Computed values

When LaRh2Pt3 (space group Cmmm) is calculated with PBEsol, the mean density of states in a window of roughly ±0.4 eV centred on E_F is 0.788 states/eV per atom. When C₄O₆ (space group #14) (at 8 GPa) is calculated with r2SCAN+D3(BJ), the unit-cell edge length a is 4.367 Å, the cell length b is 5.292 Å, the lattice constant c is 8.384 Å, the crystallographic density D_x is 2.704 g cm⁻³, the mean nearest-neighbour (NN) spacing is 1.274 Å and the smallest first-neighbour distance of oxygen is 1.186 Å. When NbCuIn₂ (space group #123) is calculated with OFR2, the volume is 17.6 Å³/atom. We ran r2SCAN on NbTi₂C₂N (space group #156) (using the HfTi₂C₂N cell parameters) and found that its intrinsic resistivity at 300 K is 41.2 μΩ·cm. When Zn6Te5Se (space group Cm) is calculated with BLYP (remark: doubtful: it includes the strain energy of another functional's geometry), the ΔE_f is -0.56 eV per atom. We ran r2SCAN on BaYB₂O₆ (space group #148) and found that its unit-cell edge length a is 5.275 Å, its lattice constant c is 17.86 Å, its crystallographic density D_x is 3.980 g cm⁻³ and its mean nearest-neighbour (NN) spacing is 1.594 Å. We ran HSE06 on Mn₂SnS₄ (space group #65) and found that its volume is 20.5 Å³/atom. We ran HSE06 on LiHfNO (space group #59) and found that its crystallographic density D_x is 8.466 g cm⁻³, its mean nearest-neighbour (NN) spacing is 2.119 Å, its unit-cell edge length a is 3.168 Å, its cell length b is 4.267 Å, its lattice constant c is 6.252 Å and its mean distance d_avg of the 6 nearest atoms from the Hf site is 2.146 Å. When FeRh₃AlGa (space group #139) is calculated with LDA, the ΔE_f is -0.58 eV per atom. When Mg₂Pb₃S₃Se₂ (space group #166) ((101̄0) biaxial strain, ε_∥ = +2%, ε_⊥ = 0) is calculated with MGGAC, the calculated direct band gap is 1.665 eV. When In₂GaAlAs₄ (space group #115) (using the In₂GaAlSb₄ cell parameters) is calculated with BEEF-vdW, the lowest zone-center optical phonon frequency (negative if imaginary) is 47.91 cm⁻¹. We ran LDA on SrAg₂PbS₄ (space group #121) and found that its lowest zone-center optical phonon frequency (negative if imaginary) is 35.35 cm⁻¹. We ran PBEsol on Pd₅AgTe (space group #123) and found that its modulus of rigidity (Hill average) is 45.41 GPa, its VRH Young's modulus is 124.2 GPa, its elastic constant C11 is 190.7 GPa, its elastic constant C12 is 133.7 GPa, its elastic constant C13 is 142.6 GPa and its elastic constant C33 is 193.1 GPa. We ran LDA on CaFeO₂ (space group #12) and found that its mean density of states in a window of roughly ±0.4 eV centred on E_F is 0.487 states/eV per atom, its spin polarization near the Fermi level is -59.71 % and its maximum atom-resolved spin moment is 2.631 μ_B. When Mg₂HfTiAg₈ (space group #71) is calculated with LDA (remark: doubtful: it includes the strain energy of another functional's geometry), the ΔE_mix vs. Cmmm MgTiAg₄ and Cmmm MgHfAg₄ is 1.008 meV atom⁻¹. When GePtO₄ (space group #65) is calculated with MACE-MPA-0 (machine-learned potential), the volume is 10.7 Å³/atom. We ran r2SCAN+D3(BJ) on germanium ditelluride (GeTe₂) (space group #14) (at 1.5 GPa) and found that its mean density of states in a window of roughly ±0.4 eV centred on E_F is 0.189 states/eV per atom. When strontium tetrasulfide (SrS₄) (space group #10) is calculated with r2SCAN+rVV10, the calculated band gap is 0.00 eV. We ran r2SCAN+D3(BJ) on ordered ZnSe₀.₅Te₀.₅ (space group #115) (uniaxial strain ∥ [001]: +0.5%) and found that its elastic strain energy is 0.102 meV atom⁻¹ and its uniaxial stress σ (positive in tension) is 0.211 GPa. When GdSc₄ (space group #139) is calculated with PBEsol, the magnetic moment is 0.00 μB/atom. When indium selenide iodide (InSeI) (space group #12) is calculated with vdW-DF3-opt1 (remark: doubtful: it relaxed to a cell whose proportions differ from the given one's by over 8%), the ΔE_f is -0.64 eV per atom. When Sc₃In₃GaN₇ (space group #160) is calculated with HSE06, the calculated direct band gap is 2.540 eV and the orientationally averaged effective hole mass (harmonic average) is 0.473 m₀. We ran PBEsol on KAgSe (space group P63/mmc) and found that its ΔE_f is -0.66 eV per atom. We ran MACE-MPA-0 (machine-learned potential) on Ca3ZnO4 (space group Cmmm) (-0.8% uniaxial strain along [001]) and found that its elastic strain energy is 0.345 meV atom⁻¹ and its uniaxial stress σ (positive in tension) is -1.079 GPa.